| Crystal | System | Method | Remark | Result |
|---|---|---|---|---|
| gas-phase reaction Mo(NtBu)2(NEtMe)2 → Mo(NtBu)2(NEtMe) + NEtMe | - | ωB97M(2)//PBE0-D3(BJ) | not checked against measurements | bond-breaking enthalpy at 298 K 318.8 kJ/mol |
| the gas-phase reaction Ta(OH)5 → Ta(OH)4 + OH | - | CCSD(T)//PBE0-D3(BJ) | not checked against measurements | bond-breaking enthalpy at 298 K 477.5 kJ/mol |
| gas-phase reaction GaH2(NMe2) → GaH2 + NMe2 | - | r2SCAN-D4//PBE0-D3(BJ) | not checked against measurements | bond-breaking enthalpy at 298 K 316.9 kJ/mol |
| gas-phase reaction SiH3(NHEt) → SiH3 + NHEt | - | r2SCAN-D4//PBE0-D3(BJ) | not checked against measurements | bond-breaking enthalpy at 298 K 366.5 kJ/mol |
| gas-phase reaction AlF3(NCMe) → AlF3 + MeCN | NCMe: acetonitrile | PBE0-D3(BJ) | this method missed its lab check | bond-breaking enthalpy at 298 K 132.0 kJ/mol; reaction entropy change at 298 K, 1 bar 136 J/(mol K) |
| gas-phase reaction SiF3(NH2) → SiF2(NH2) + F | - | ωB97M(2)//PBE0-D3(BJ) | - | bond-breaking enthalpy at 298 K 678.7 kJ/mol |
| gas-phase reaction Zr(NHtBu)(NMe2)3 → Zr(NMe2)3 + NHtBu | - | ωB97M-V//PBE0-D3(BJ) | not checked against measurements | bond-breaking enthalpy at 298 K 402.8 kJ/mol; Δ_rG (298 K, 1 bar) 347 kJ/mol; Δ_rG (500 K, 1 bar) 306 kJ/mol; Δ_rG (700 K, 1 bar) 265 kJ/mol |
| gas-phase reaction ZrCl3(OEt) → ZrCl2(OEt) + Cl | - | CCSD(T)//PBE0-D3(BJ) | not checked against measurements | bond-breaking enthalpy at 298 K 480.4 kJ/mol |